First-principles data

At the DFT-HSE06 level, an O vacancy with added N near the interface of SiO2 on Si3N4 (distance from interface 1 into the amorphous Si3N4: 0.2 Å) (remark: one site in one model) shows a M_tot (spin) for charge state +1 of 0.00 μ_B, a N–N bond length, the shortest bond of the N atom, in charge state +1 of 1.576 Å and an IAO-based partial atomic charge on N at total charge +1 of -0.74 e. According to RPBE//rev-vdW-DF2, Ti(cyclo[CCHCHCHCHCH]) adsorbed on Al-terminated γ-TiAl(110) (remark: the same calculation in rev-vdW-DF2 missed its lab check) has an E_form (ref. Ti(s), CH4(g), H2(g)) of 6.95 eV.